Computed values

We ran r2SCAN meta-GGA on Ta3TiC2 in #6 and found that its theoretical density is 12.50 g cm⁻³, its mean distance to the closest neighbouring atom is 2.168 Å, its lattice parameter a is 4.930 Å, its b lattice parameter is 3.090 Å, its length of lattice vector c is 5.361 Å and its β (conventional cell) is 90.33 deg.

When Ru3Ge2 in #164 is calculated with DFT (PBEsol), the heat of formation is 0.0 eV per atom.

When Ga2SiTe in #122 (+1% [001] uniaxial strain) is calculated with r2SCAN meta-GGA, the lattice parameter a is 5.890 Å, the length of lattice vector c is 11.95 Å, the theoretical density is 4.730 g cm⁻³, the mean distance to the closest neighbouring atom is 2.489 Å, the shortest Ga–X distance (X in the first shell) is 2.404 Å and the longest center-to-vertex distance in the Ga coordination polyhedron is 2.404 Å.

We ran SCAN+rVV10 on Cu2MgSiTe4 in #121 (remark: doubtful) and found that its conduction-band effective mass is 0.32 m0.

When RuAu in #129 is calculated with DFT (PBEsol), the wavenumber of the lowest-lying optical phonon at the Brillouin zone centre (negative if imaginary) is 66.90 cm-1.

When Hf3TiRh2 in P4mm (-2.25% biaxial strain in the (001) plane) is calculated with HSE06 hybrid DFT, the cell volume per atom is 17 Å³ per atom.

We ran TM on AlGe in Cmc21 (remark: doubtful: it includes the strain energy of another functional's geometry) and found that its heat of formation is 0.1 eV per atom.

When CaAg2Sn3 in #191 is calculated with BLYP, the density of electronic states g(E) within roughly 0.2 eV on either side of the Fermi level is 0.457 states/eV per atom.

We ran DFT (PBEsol) on BaRuCoAs2 in #119 and found that its in-plane ρ_0 × λ (⊥ c) is 16.80 10⁻¹⁶ Ω m², its ρλ along the c-axis is 26.27 10⁻¹⁶ Ω m², its VRH Poisson's ratio is 0.268, its longitudinal wave speed c_L in a polycrystal is 4.497 km s⁻¹, its polycrystalline shear wave velocity is 2.533 km s⁻¹ and its Debye characteristic temperature from elastic data is 310.1 K.

We ran optB86b-vdW on TaNb3Mo3Al in #146 and found that its cell volume per atom is 17 Å³ per atom.

When CsCuC2 in P4/mmm is calculated with B3LYP+SOC, the wavenumber of the lowest-lying optical phonon at the Brillouin zone centre (negative if imaginary) is 31.60 cm-1.

When Mg2Zn2SnWO8 in C2/m is calculated with SevenNet-l3i5 (machine-learned potential), the bulk elastic modulus is 130 GPa.

We ran HSE06 hybrid DFT on CsLiOsO4 in #82 and found that its computed band-gap energy is 2.3 eV.

When BaScSiF in P4/nmm (+1.5% biaxial strain in the (100) plane) is calculated with HSE06 hybrid DFT, the computed minimum direct band gap is 1.397 eV, the strain-induced change in total energy is 3.038 meV/atom and the average in-plane stress (tensile positive) is 1.260 GPa.

When Be3MgSeTe3 in #160 is calculated with HSE06 hybrid DFT, the cell volume per atom is 23 Å³ per atom.

When Ga4PAsSb2 in R3m (at 1.5 GPa) is calculated with r2SCAN meta-GGA, the cell volume per atom is 25 Å³ per atom.

We ran DFT (PBEsol) on Ti6PdSb2 in #189 and found that its cell volume per atom is 18 Å³ per atom.

We ran r2SCAN meta-GGA on TiHfNiAu in #99 and found that its theoretical density is 12.25 g cm⁻³, its mean distance to the closest neighbouring atom is 2.686 Å, its lattice parameter a is 3.271 Å, its length of lattice vector c is 6.106 Å and its mean distance between the hafnium site and the 14 closest atoms is 2.976 Å.

When Cu2TlInSe4 in #82 is calculated with DFT (PBEsol), the cell volume per atom is 25 Å³ per atom.

We ran mBJ on MnGe2I6 in #12 and found that its largest local magnetic moment (spin contribution) is 4.342 Bohr magnetons.

When K3Al2GaSb3H3 in #8 is calculated with HSE06 hybrid DFT, the computed band-gap energy is 2.1 eV.

We ran r2SCAN meta-GGA on MgAs2 in #98 (remark: without LO-TO splitting) and found that its highest phonon wavenumber at q = 0 (without LO–TO splitting) is 288 cm-1.

We ran r2SCAN meta-GGA on Zr2RuCo3 in #166 (remark: doubtful: the cells may be in different spin or electronic states, so their differences needn't come from the stated change) and found that its theoretical density is 9.017 g cm⁻³, its mean distance to the closest neighbouring atom is 2.593 Å, its lattice parameter a is 4.884 Å and its mean distance between the zirconium site and the 16 closest atoms is 2.924 Å.

When NiPtBi2 in #164 is calculated with DFT-LDA, the cell volume per atom is 20 Å³ per atom.